Computed values

crystal & case & theory & remark & mean reaction energy (from zero up to this coverage) [eV] \\
\hline
initially bare Co(0001), after adsorbing 4.8 Cl per nm² & reaction HCl(g) → Cl(surface) + 1/2 H2(g), 0.63 nm² cell & rev-vdW-DF2//r2SCAN+rVV10 & r2SCAN+rVV10 missed its lab check & -1.49 \\